A Zn atom (bonded to 4 O; 3.44 Å from the defect) at an O vacancy (charge +2; the missing O was bonded to 2 Ga and 1 Zn; nearest metals Ga at 2.1 Å, Zn at 2.2 Å, Ga at 2.6 Å, Zn at 3.0 Å and In at 3.2 Å) in amorphous InGaZnO₄ was studied in r²SCAN (remark: such values missed their lab check; a learned potential made the glass; the sign means little, as η is near 1), where its C_Q (e²qQ/h) of ⁶⁷Zn equals 16.3 MHz and its electric field gradient asymmetry parameter equals 0.92.
Within HSE06 on r²SCAN geometries, a Zn atom (bonded to 4 O; 3.35 Å from the defect) at interstitial H (charge -1; as H on metal; nearest metals Zn at 1.6 Å, Zn at 1.8 Å, Zn at 1.8 Å, Zn at 2.5 Å and Zn at 3.3 Å) in amorphous In-Zn-O with In:Zn = 1:3 (remark: such values missed their lab check; a learned potential made the glass; usually not the lowest form at this charge) is found to have a C_Q (e²qQ/h) of ⁶⁷Zn of -18.6 MHz.